- D019 Mn3Ga [P63/mmc]: LDA, by a search for non-collinear orders total magnetic moment allowing for noncollinear order 0.00 μB per formula unit
- μ-Mo6Fe7: r2SCAN, by a search for non-collinear orders total magnetic moment allowing for noncollinear order 0.00 μB per formula unit